Simulation summary

Crystal; Symmetry; System; Method; Result; observed
Cu2ZnGeTe4; I-4; under an applied pressure of 3 GPa; DFT (r2SCAN); change in cell volume -4.819 %; -
Fe7Ni2; P-3m1; (0001) plane strained biaxially by +2.4%; rVV10; computed band-gap energy 0.00 eV; -
cubic perovskite TlNiF3; -; -; hybrid DFT (HSE06); magnetic moment per atom 0.00 μB/atom; TlNiF3 (6H, P63/mmc): saturation moment per atom 0.084 μB (77 K)
Cd5BeS3Se3; P3m1; -; PBE0; computed lowest direct bandgap 2.432 eV; -
Ti5Co4Ag; P4/mmm; under uniaxial strain of +1% in the [110] direction; DFT (PBEsol); computed band-gap energy 0.00 eV; -
SrScAgTe3; Cmcm; -; DFT (r2SCAN); "longitudinal wave speed cL in a polycrystal 3.285 km s⁻¹; aggregate shear-wave velocity VS 1.670 km s⁻¹; elastic-constant Debye temperature TD 180.3 K"; -
Sr3NbFe2S9; P-3m1; -; DFT (r2SCAN); "lattice parameter along the a axis 6.689 Å; c-axis length 8.268 Å; crystallographic density Dx 3.919 g cm⁻³; mean nearest-neighbour (NN) spacing 2.558 Å"; -
Sc2GeSe4; Fd-3m; -; SevenNet-0 (machine-learned potential); bulk modulus 42 GPa; -